r²SCAN predicts that Re2TcO6 (space group P-31m) has a ΔE_f of -1.62 eV atom⁻¹.
r2SCAN+rVV10 gives Cu3Nb2N3S (space group P63/mmc) a ΔE_f of -0.48 eV atom⁻¹.
r²SCAN gives Co6PdPt (space group P-6m2) a ΔE_f of -0.06 eV atom⁻¹.
r²SCAN predicts that Ti2FeRh5B2 (space group P4/mbm) has a ΔE_f of -0.65 eV atom⁻¹.
r²SCAN predicts that NaSmUO5 (space group P21/c) has a ΔE_f of -3.27 eV atom⁻¹.
r2SCAN+rVV10 predicts that GaSb3O6 (space group P-1) has a ΔE_f of -1.51 eV atom⁻¹.
r²SCAN predicts that Sc2S3 (space group R-3c) has a ΔE_f of -2.16 eV atom⁻¹. Experimentally, Sc2S3 (Fddd) has a formation enthalpy of -1171.5 kJ/mol (298 K).
r²SCAN predicts that Zr2WN4 (space group C2/m) has a ΔE_f of -1.28 eV atom⁻¹.
r2SCAN+rVV10 gives IrPtSnSiSb (space group P21) (no spin) a ΔE_f of -0.53 eV atom⁻¹.
r2SCAN+U predicts that CuCd3Os4O13F (space group Cm) has a ΔE_f of -1.30 eV atom⁻¹.
r²SCAN predicts that Ba2CuTaTe5 (space group C2/m) has a ΔE_f of -1.06 eV atom⁻¹.
r2SCAN+rVV10 predicts that BiTeS4 (space group P1) has a ΔE_f of -0.14 eV atom⁻¹.